* free-standing HfO2 slab (parent phase: antipolar orthorhombic Pbca, orientation: (211), cation layers: 5), ε∥ = +3% (biaxial), both faces clean, (hkl) in the 10.0 × 5.2 × 5.0 Å setting: r2SCAN+rVV10 (remark: not checked against measurements; it may have no barrier to the lower form; only metastable) surface stress f along the 7.47 Å cell axis (f > 0 for tension) 0.50 N/m, surface stress perpendicular to the 7.47 Å cell edge (tensile positive) -0.56 N/m, abs. shear surface stress (along the 7.47 Å cell axis) 1.47 N/m